When a (010)-oriented surface of Sr3ZnIn (Cmcm) (d_slab = 10.8 Å) is calculated with DFT-HSE06, the calculated band gap is 0.00 eV. We ran vdW-DF3-opt2 on CsAlH2 (Cmcm) and found that its calculated band gap is 0.84 eV. When a thin (001)-oriented layer of FeNi2 (thickness ≈ 9 Å, Pt substituted for the outermost Fe) is calculated with DFT-HSE06, the magnetic moment is 1.27 μB per atom. When Co replacing Fe (CoFe) (13-fold site) in Fe2Si (P-62m) (1 out of 18) is calculated with r²SCAN+rVV10 (remark: doubtful: it includes the strain energy of another functional's geometry), the substitution energy is 0.17 eV.